Computed values

At the DFT-r2SCAN level, the neutral Ag vacancy (VAg) (next to 8 Ag and 4 Al) in tetragonal ordered Ag3In0.5Al0.5 (P4/mmm) (32 atoms/cell) shows an average outward displacement of the defect's nearest neighbors of -0.061 Å and a largest displacement of a host atom of 0.133 Å.
According to DFT-r2SCAN, a neutral Al-on-Ga antisite defect (AlGa) (next to 2 As and 2 P) in monoclinic Al4Ga3PAs6 (Cm) (28 atoms/cell) has an average outward displacement of the defect's nearest neighbors of -0.001 Å and a largest displacement of a host atom of 0.004 Å.
According to DFT-r2SCAN, a neutral Ag-on-Mg antisite defect (AgMg) (site 2 of 2) in tetragonal In12AgMg3 (P4/mmm) (32 atoms/cell) has an average outward displacement of the defect's nearest neighbors of -0.025 Å and a largest displacement of a host atom of 0.042 Å.
According to DFT-r2SCAN, the neutral Fe vacancy (VFe) in orthorhombic Cr2FeO4 (Cmcm) (42 atoms/cell) has an average outward displacement of the defect's nearest neighbors of 0.074 Å and a largest displacement of a host atom of 0.257 Å.
According to r2SCAN+rVV10, the neutral Br vacancy (VBr) in monoclinic CoTeBr (Cm) (36 atoms/cell) has an average outward displacement of the defect's nearest neighbors of 0.092 Å and a largest displacement of a host atom of 0.100 Å.
At the DFT-r2SCAN level, a neutral S vacancy (site 7 of 7) in Mg3Zn4S7 (Cm) (42-atom cell) shows an average outward displacement of the defect's nearest neighbors of -0.298 Å and a largest displacement of a host atom of 0.537 Å.
According to DFT-r2SCAN, a neutral Pd-on-Zn antisite defect (PdZn) (8-fold site) in tetragonal Zn4PdHf (P4/mmm) (24 atoms/cell) has an average outward displacement of the defect's nearest neighbors of 0.045 Å and a largest displacement of a host atom of 0.140 Å.
At the DFT-PBEsol level, the neutral Pd vacancy (VPd) in tetragonal Ni2PdPt (P4/mmm) (32 atoms/cell) shows an average outward displacement of the defect's nearest neighbors of -0.066 Å and a largest displacement of a host atom of 0.073 Å.
At the DFT-r2SCAN level, the neutral Ca vacancy (VCa) (8-fold site) in rhombohedral SnAu4Ca3 (R-3m) (32 atoms/cell) shows an average outward displacement of the defect's nearest neighbors of 0.112 Å and a largest displacement of a host atom of 0.244 Å.
At the DFT-r2SCAN level, the neutral In vacancy (VIn) in tetragonal In2Au7MnSb2 (I4/mmm) (24 atoms/cell) (remark: not the ground state) shows an average outward displacement of the defect's nearest neighbors of 0.076 Å and a largest displacement of a host atom of 0.358 Å.
At the DFT-r2SCAN level, a neutral Te-on-Pb antisite defect (TePb) (site 2 of 3) in triclinic Sn3CdPb3Te7 (P1) (28 atoms/cell) (remark: doubtful: the cells may differ in a second way, such as a distortion that only some of them made, so their differences needn't come from the stated change) shows an average outward displacement of the defect's nearest neighbors of -0.001 Å and a largest displacement of a host atom of 0.448 Å.
According to DFT-r2SCAN, a neutral As vacancy in B4P2AsSb (P-4m2) (32-atom cell) has an average outward displacement of the defect's nearest neighbors of 0.251 Å and a largest displacement of a host atom of 0.253 Å.
At the DFT-r2SCAN level, the neutral Te vacancy (VTe) in rhombohedral Y8Si3Te3Se (R-3m) (30 atoms/cell) shows an average outward displacement of the defect's nearest neighbors of -0.052 Å and a largest displacement of a host atom of 0.075 Å.
According to DFT-r2SCAN, the neutral N vacancy (VN) (next to 1 Nb and 3 Ta) in trigonal NbTa3C2N2 (P3m1) (32 atoms/cell) has an average outward displacement of the defect's nearest neighbors of -0.061 Å and a largest displacement of a host atom of 0.310 Å.
At the DFT-r2SCAN level, the neutral Al vacancy (VAl) in orthorhombic AlKRbF5 (Pmmm) (32 atoms/cell) shows an average outward displacement of the defect's nearest neighbors of 0.262 Å and a largest displacement of a host atom of 0.373 Å.
At the DFT-r2SCAN level, the neutral Zn vacancy (VZn) in tetragonal Zn2AgPd9 (P4/mmm) (48 atoms/cell) shows an average outward displacement of the defect's nearest neighbors of -0.017 Å and a largest displacement of a host atom of 0.023 Å.
According to DFT-r2SCAN, a neutral Mo vacancy (site 4 of 5) in TaMo10 (C2/m) (33-atom cell) has an average outward displacement of the defect's nearest neighbors of -0.027 Å and a largest displacement of a host atom of 0.083 Å.
According to DFT-r2SCAN, a neutral Si vacancy in Au5AgSi (P4/mmm) (28-atom cell) has an average outward displacement of the defect's nearest neighbors of -0.072 Å and a largest displacement of a host atom of 0.073 Å.
According to DFT-r2SCAN, a neutral Mg-on-Co antisite in Mg2CoZn3 (R-3m) (24-atom cell) has an average outward displacement of the defect's nearest neighbors of 0.100 Å and a largest displacement of a host atom of 0.114 Å.
At the DFT-r2SCAN level, a neutral Mn-on-P antisite in CaMnRhP2 (I-4m2) (25-atom cell) shows an average outward displacement of the defect's nearest neighbors of 0.034 Å and a largest displacement of a host atom of 0.207 Å.
At the DFT-r2SCAN level, a neutral Pd-on-Ti antisite defect (PdTi) in cubic PdMoTi2 (Fm-3m) (32 atoms/cell) shows an average outward displacement of the defect's nearest neighbors of 0.034 Å and a largest displacement of a host atom of 0.067 Å.
At the DFT-r2SCAN level, the neutral Sn vacancy (VSn) (site 1 of 3) in trigonal Sn6CuAu3Ni2 (P-3m1) (36 atoms/cell) shows an average outward displacement of the defect's nearest neighbors of -0.034 Å and a largest displacement of a host atom of 0.073 Å.
According to DFT-r2SCAN, a neutral In vacancy (site 4 of 4) in In4GaAs5 (Cm) (30-atom cell) has an average outward displacement of the defect's nearest neighbors of -0.253 Å and a largest displacement of a host atom of 0.322 Å.
According to DFT-r2SCAN, the neutral Au vacancy (VAu) (next to 8 Ag and 4 Au) in tetragonal Ag2Au3 (P4/m) (30 atoms/cell) has an average outward displacement of the defect's nearest neighbors of -0.034 Å and a largest displacement of a host atom of 0.061 Å.
At the DFT-r2SCAN level, a neutral Au-on-Sc antisite defect (AuSc) (site 2 of 2) in hexagonal GaAuSc (P-6m2) (36 atoms/cell) shows an average outward displacement of the defect's nearest neighbors of -0.011 Å and a largest displacement of a host atom of 0.042 Å.
According to DFT-r2SCAN, a neutral Co-on-Sn antisite in MnCo2Sn (P4/mmm) (32-atom cell) has an average outward displacement of the defect's nearest neighbors of -0.065 Å and a largest displacement of a host atom of 0.112 Å.
At the DFT-HSE06 level, a neutral In-on-Al antisite defect (InAl) (site 2 of 3) in triclinic Al3Ga3In2Sb8 (P1) (32 atoms/cell) shows an average outward displacement of the defect's nearest neighbors of 0.106 Å and a largest displacement of a host atom of 0.136 Å.
According to DFT-r2SCAN, the neutral As vacancy (VAs) (site 2 of 3) in rhombohedral La8As5S3 (R-3m) (32 atoms/cell) has an average outward displacement of the defect's nearest neighbors of 0.020 Å and a largest displacement of a host atom of 0.047 Å.
At the DFT-r2SCAN level, the neutral C vacancy (VC) (site 1 of 4) in monoclinic Ta2Hf5C7 (C2/m) (42 atoms/cell) shows an average outward displacement of the defect's nearest neighbors of 0.096 Å and a largest displacement of a host atom of 0.097 Å.
According to r2SCAN+rVV10, a neutral Te vacancy (site 2 of 2) in Ta2WSe4Te2 (P3m1) (36-atom cell) has an average outward displacement of the defect's nearest neighbors of -0.249 Å and a largest displacement of a host atom of 0.294 Å.
At the DFT-r2SCAN level, a neutral La vacancy (15-fold site) in Mg3La4Co2 (P2/m) (36-atom cell) shows an average outward displacement of the defect's nearest neighbors of 0.087 Å and a largest displacement of a host atom of 0.989 Å.
According to DFT-r2SCAN, a neutral Te-on-Cu antisite defect (TeCu) in tetragonal Co2CuTe4 (I41/amd) (28 atoms/cell) has an average outward displacement of the defect's nearest neighbors of 0.281 Å and a largest displacement of a host atom of 0.390 Å.